Computed values

* electron-attachment-induced OH loss from gas-phase MoF(OH) giving MoF⁻: r2SCAN-D4//ωB97X-D3(BJ) (remark: not checked against measurements; a ground state's spin is unsure) thermochemical threshold energy at 0 K 3.50 eV
* Cl-loss channel forming CoF⁻ in DEA to gaseous CoFCl: PBE0-D3(BJ)//ωB97X-D3(BJ) (remark: not checked against measurements) thermochemical threshold energy at 0 K 2.89 eV
* gas-phase dissociative electron attachment e⁻ + La(iPrCp)3 → La(iPrCp)2⁻ + iPrCp: B2GP-PLYP-D3(BJ)//ωB97X-D3(BJ) (remark: not checked against measurements; a ground state's spin is unsure) thermochemical threshold energy at 0 K 4.15 eV
* e + NiCl2(THF) → NiCl(THF)⁻ + Cl (gas-phase dissociative attachment, anion as a weakly bound complex of fragments), thf: tetrahydrofuran: ωB97M-V//ωB97X-D3(BJ) (remark: not checked against measurements; a ground state's spin is unsure) thermochemical threshold energy at 0 K 3.13 eV
* gas-phase dissociative ionization e⁻ + Zr(OtBu)4 → Zr(OtBu)3⁺ + OtBu + 2 e⁻: PBE0-D3(BJ)//ωB97X-D3(BJ) (remark: not checked against measurements) thermochemical threshold energy at 0 K 10.38 eV
* dissociative electron ionisation of an isolated LuCl3 molecule giving neutral LuCl2, Cl⁺ and 2 outgoing electrons: CCSD(T)//ωB97X-D3(BJ) (remark: not checked against measurements) thermochemical threshold energy at 0 K 18.06 eV
* reaction InH2(NH2)(g) + e⁻ → InH(NH2)⁺(g) + H⁻(g) + e⁻: ωB97M-V//ωB97X-D3(BJ) (remark: not checked against measurements; a structure keeps a stray imaginary mode) thermochemical threshold energy at 0 K 8.93 eV
* electron-attachment-induced CO loss from gas-phase CuCl(CO) giving CuCl⁻: CCSD(T)//ωB97X-D3(BJ) (remark: not checked against measurements) thermochemical threshold energy at 0 K 0.56 eV
* reaction MoF5Cl(g) + e⁻ → MoF4Cl⁺(g) + F⁻(g) + e⁻: B2GP-PLYP-D3(BJ)//ωB97X-D3(BJ) (remark: not checked against measurements) thermochemical threshold energy at 0 K 9.76 eV
* the gas-phase dissociative ionization e⁻ + CHF2CF2CHF2 → CHF2CFCHF2⁺ + F + 2 e⁻, parent molecule: 1,1,2,2,3,3-hexafluoropropane: ωB97M-V//ωB97X-D3(BJ) thermochemical threshold energy at 0 K 14.33 eV
* gas-phase dissociative ionization e⁻ + PH(NMe2) → P(NMe2)⁺ + H + 2 e⁻: CCSD(T)//ωB97X-D3(BJ) (remark: not checked against measurements) thermochemical threshold energy at 0 K 9.95 eV
* production of SH⁻ plus SbCl2 by dissociative attachment of a free electron to vapor-phase SbCl2(SH): PBE0-D3(BJ)//ωB97X-D3(BJ) (remark: not checked against measurements) thermochemical threshold energy at 0 K 0.40 eV
* electron-induced cleavage of a free MoCl(CO)4 molecule into neutral MoCl(CO)3, the CO⁺ fragment ion and 2 outgoing electrons: PBE0-D3(BJ)//ωB97X-D3(BJ) (remark: not checked against measurements) thermochemical threshold energy at 0 K 15.11 eV
* the gas-phase dissociative electron attachment e⁻ + Si(CH2Ph)(OMe)3 → Si(OMe)3⁻ + CH2Ph: B2GP-PLYP-D3(BJ)//ωB97X-D3(BJ) (remark: not checked against measurements; spin-contaminated) thermochemical threshold energy at 0 K 2.44 eV
* the gas-phase dissociative electron attachment e⁻ + NbF5(PH3) → NbF5⁻ + PH3: r2SCAN-D4//ωB97X-D3(BJ) (remark: not checked against measurements) thermochemical threshold energy at 0 K -1.07 eV
* the gas-phase dissociative ionization e⁻ + IrMeF2 → IrMeF + F⁺ + 2 e⁻: r2SCAN-D4//ωB97X-D3(BJ) (remark: not checked against measurements; a ground state's spin is unsure) thermochemical threshold energy at 0 K 22.31 eV
* gas-phase DI channel e⁻ + WFCl → 2e⁻ + WCl⁺ + F: r2SCAN-D4//ωB97X-D3(BJ) (remark: not checked against measurements; a ground state's spin is unsure) thermochemical threshold energy at 0 K 13.64 eV
* gas-phase dissociative electron attachment e⁻ + RuCp(SiH3)(CO) → RuCp(CO)⁻ + SiH3: r2SCAN-D4//ωB97X-D3(BJ) (remark: not checked against measurements) thermochemical threshold energy at 0 K 2.06 eV
* electron-attachment-induced CO loss from gas-phase Rh(CO)(NO) giving Rh(NO)⁻: PBE0-D3(BJ)//ωB97X-D3(BJ) (remark: not checked against measurements) thermochemical threshold energy at 0 K 1.11 eV
* the gas-phase dissociative ionization e⁻ + WHF3 → WF3 + H⁺ + 2 e⁻: B2GP-PLYP-D3(BJ)//ωB97X-D3(BJ) (remark: not checked against measurements; a ground state's spin is unsure) thermochemical threshold energy at 0 K 16.38 eV
* gas-phase dissociative electron attachment e⁻ + InMe3(py) → InMe2(py)⁻ (as loosely held pieces) + CH3, py: pyridine: PBE0-D3(BJ)//ωB97X-D3(BJ) (remark: not checked against measurements) thermochemical threshold energy at 0 K 1.82 eV
* Cl-loss channel forming SiF3⁻ in DEA to gaseous SiF3Cl: CCSD(T)//ωB97X-D3(BJ) (remark: not checked against measurements) thermochemical threshold energy at 0 K 2.67 eV
* the gas-phase dissociative ionization e⁻ + W(CO)4 → W(CO)3 + CO⁺ + 2 e⁻: B2GP-PLYP-D3(BJ)//ωB97X-D3(BJ) (remark: not checked against measurements) thermochemical threshold energy at 0 K 16.01 eV
* gas-phase dissociative electron attachment e⁻ + SiMeBr2 → SiBr2 + CH3⁻: ωB97M-V//ωB97X-D3(BJ) (remark: not checked against measurements) thermochemical threshold energy at 0 K 1.89 eV
* the gas-phase dissociative ionization e⁻ + MoCp2F → MoCpF + Cp⁺ + 2 e⁻: PBE0-D3(BJ)//ωB97X-D3(BJ) (remark: not checked against measurements) thermochemical threshold energy at 0 K 11.53 eV
* gas-phase ion-pair formation e⁻ + Sb(NMe2)3 → Sb(NMe2)2⁺ + NMe2⁻ + e⁻: r2SCAN-D4//ωB97X-D3(BJ) (remark: not checked against measurements) thermochemical threshold energy at 0 K 7.62 eV
* electron-impact cracking of ZrF4(OH2) gas to ZrF4⁺ + H2O + 2e⁻: r2SCAN-D4//ωB97X-D3(BJ) (remark: not checked against measurements) thermochemical threshold energy at 0 K 14.16 eV
* reaction InH(NH3)(g) + e⁻ → In(NH3)⁺(g) + H⁻(g) + e⁻: r2SCAN-D4//ωB97X-D3(BJ) (remark: not checked against measurements) thermochemical threshold energy at 0 K 6.86 eV
* gas-phase dissociative electron attachment e⁻ + MgCl(SMe) → MgCl⁻ + SMe: ωB97M-V//ωB97X-D3(BJ) (remark: not checked against measurements) thermochemical threshold energy at 0 K 1.60 eV
* gas-phase DI channel e⁻ + MnH(CO)5 → 2e⁻ + Mn(CO)5⁺ + H: B2GP-PLYP-D3(BJ)//ωB97X-D3(BJ) (remark: not checked against measurements) thermochemical threshold energy at 0 K 11.03 eV
* the gas-phase ion-pair formation e⁻ + TaMeCl3 → TaMeCl2⁺ + Cl⁻ + e⁻: PBE0-D3(BJ)//ωB97X-D3(BJ) (remark: not checked against measurements) thermochemical threshold energy at 0 K 8.21 eV
* gas-phase dissociative electron attachment e⁻ + SiMe2(SiMe3) → SiMe(SiMe3)⁻ + CH3: CCSD(T)//ωB97X-D3(BJ) (remark: not checked against measurements) thermochemical threshold energy at 0 K 1.71 eV